DFT results

- CaPbZr₂O₆ (Pmm2): HSE06@PBE computed bandgap energy 4.65 eV